| Compound | System | Functional | Remark | Result |
|---|---|---|---|---|
| the reaction AlHCl* → AlCl* + H* on Al-terminated NiAl(100) | - | r²SCAN+rVV10//rev-vdW-DF2 | the same calculation in rev-vdW-DF2 missed its lab check | activation energy (E_a) relative to the adsorbed reactant state 0.46 eV |
| the reaction Al(acac)Cl* → Al(acac)* + Cl* on Al/Cu-terminated η2-CuAl(001) (axes b < c < a) | acac: acetylacetonate | RPBE//rev-vdW-DF2 | - | activation energy (E_a) relative to the adsorbed reactant state 0.86 eV |
| CH3CH2I* dissociation to CH3CHI* + H* on F/Rh(111) with 9.9 F atoms/nm² | lateral cell area: 1.01 nm² | rev-vdW-DF2 | this method missed its lab check on clean surfaces' barriers | activation energy (E_a) relative to the adsorbed reactant state 0.81 eV |
| CH3CH2I* dissociation to CH3CHI* + H* on PF3/Mo(110) with 3.6 PF3 species/nm² | lateral cell area: 1.12 nm² | r²SCAN+rVV10//rev-vdW-DF2 | the same calculation in rev-vdW-DF2 missed its lab check on clean surfaces' barriers; the path may rise further; only an estimate, as no saddle converged; further bonds break past the saddle; the top lies below the separated reactants or products | activation energy (E_a) relative to the adsorbed reactant state 0.60 eV; reverse barrier height, E_b,rev, from products at infinite separation on the surface -0.94 eV |
| dissociation of adsorbed RuCl2(CO)3 into adsorbed RuCl(CO)3 and Cl on Cl-precovered Ru(0001) (3.9 Cl atoms per nm²) | lateral cell area: 1.02 nm² | RPBE//rev-vdW-DF2 | the layer rearranges into a higher form than its reference, and a lower one may exist | activation energy (E_a) relative to the adsorbed reactant state 0.30 eV |
| elementary step AlH(CH3)2* → Al(CH3)2* + H* over Al/Co-terminated CoAl(110) with 14.3 Al adatoms per nm² | lateral cell area: 0.91 nm² | optB88-vdW//rev-vdW-DF2 | the same calculation in rev-vdW-DF2 missed its lab check on clean surfaces' barriers; it may split as it lands | activation energy (E_a) relative to the adsorbed reactant state 0.17 eV |
| surface reaction Si3H8* → SiH3SiH2* + SiH3* over Si-terminated tetragonal MoSi2(112) pre-covered by 8.1 Cl atoms per square nanometre | lateral cell area: 1.24 nm² | optB88-vdW//rev-vdW-DF2 | the same calculation in rev-vdW-DF2 missed its lab check on clean surfaces' barriers; the surface itself rearranges; the layer has a lower arrangement that the search missed; the layer rearranges into a higher form than its reference, and a lower one may exist; may include a further rebuilding of the surface; DFT didn't follow the whole path | activation energy (E_a) relative to the adsorbed reactant state 3.15 eV |
| dissociation of adsorbed SiHF into adsorbed SiH and F on Ir(100) | - | RPBE//rev-vdW-DF2 | - | activation energy (E_a) relative to the adsorbed reactant state 1.56 eV |
| fluorine transfer from adsorbed SiH3F to the Si-terminated HfSi(210) surface (b < c < a setting) to form adsorbed SiH3 | - | rev-vdW-DF2 | this method missed its lab check | activation energy (E_a) relative to the adsorbed reactant state 0.53 eV; transition-state energy referenced to the vapour-phase reactant -0.88 eV |
| CH2CHCHCH2(ads) → CH2CHCHCH(ads) + H(ads) on HfN(100) with mixed Hf/N termination | - | RPBE//rev-vdW-DF2 | - | activation energy (E_a) relative to the adsorbed reactant state 1.90 eV; transition-state energy referenced to the vapour-phase reactant 0.45 eV |
| elementary step SiH2I2* → SiHI2* + H* on NiSi(111) (Ni/Si termination, Cl precoverage 6.9 nm⁻²) | lateral cell area: 1.16 nm² | rev-vdW-DF2 | this method missed its lab check on clean surfaces' barriers; it may split as it lands | activation energy (E_a) relative to the adsorbed reactant state 0.80 eV |
| Cu(acac)2* → Cu(CH3C(O)CHC(CH2)O)(acac)* + H* (acac = acetylacetonate) on the Al-terminated θ-CuAl2(001) face with a preadsorbed CH3CH(CH2)CH3 layer of 1.6 per nm² | 1.83 nm² cell, acac: acetylacetonate | RPBE//rev-vdW-DF2 | the surface itself rearranges; a bond is so stretched that an adsorbate may be little more than its pieces; the layer rearranges into a lower form than its reference; an adsorbed state may be short-lived; it may split as it lands; counts from the reactant's rearranged layer | activation energy (E_a) relative to the adsorbed reactant state 1.20 eV |